Calculated properties

stepped Ta(110) surface with a single Co adatom at a close-packed step; RPBE (remark: the same calculation in r2SCAN+rVV10 missed its lab check on barriers; functionals disagree on its spin); diffusion barrier for hops on the terrace above the step 0.501 eV; barrier to adatom hopping along the ascending step edge, on the lower terrace side 0.477 eV; activation energy for hopping down over the step edge, starting at the upper edge 1.221 eV; Ehrlich-Schwoebel (ES) barrier, hopping mechanism, as descent saddle minus terrace saddle 0.733 eV; step-edge exchange barrier for downward transport, referenced to the adatom at the upper edge 0.712 eV; saddle-point energy for step descent by exchange relative to the terrace-diffusion saddle point 0.225 eV
stepped Ag(100) surface with a single Mg adatom at a close-packed step; RPBE (remark: the same calculation in r2SCAN+rVV10 missed its lab check on barriers); diffusion barrier for hops on the terrace above the step 0.319 eV; barrier to adatom hopping along the ascending step edge, on the lower terrace side 0.232 eV; activation energy for hopping down over the step edge, starting at the upper edge 0.414 eV; Ehrlich-Schwoebel (ES) barrier, hopping mechanism, as descent saddle minus terrace saddle 0.186 eV; step-edge exchange barrier for downward transport, referenced to the adatom at the upper edge 0.233 eV; saddle-point energy for step descent by exchange relative to the terrace-diffusion saddle point 0.005 eV
a single Mo adatom at an A step (with a square microfacet) of Re(0001); r2SCAN+rVV10 (remark: this method missed its lab check on barriers); diffusion barrier for hops on the terrace above the step 0.474 eV; barrier to adatom hopping along the ascending step edge, on the lower terrace side 0.730 eV; activation energy for hopping down over the step edge, starting at the upper edge 1.127 eV; Ehrlich-Schwoebel (ES) barrier, hopping mechanism, as descent saddle minus terrace saddle 0.820 eV; step-edge exchange barrier for downward transport, referenced to the adatom at the upper edge 0.684 eV; saddle-point energy for step descent by exchange relative to the terrace-diffusion saddle point 0.377 eV
isolated In adatom at the B-type step (triangular microfacet) on Cu(111); r2SCAN+rVV10 (remark: this method missed its lab check on barriers); diffusion barrier for hops on the terrace above the step 0.036 eV; barrier to adatom hopping along the ascending step edge, on the lower terrace side 0.245 eV; activation energy for hopping down over the step edge, starting at the upper edge 0.307 eV; Ehrlich-Schwoebel (ES) barrier, hopping mechanism, as descent saddle minus terrace saddle 0.281 eV; step-edge exchange barrier for downward transport, referenced to the adatom at the upper edge 0.211 eV; saddle-point energy for step descent by exchange relative to the terrace-diffusion saddle point 0.186 eV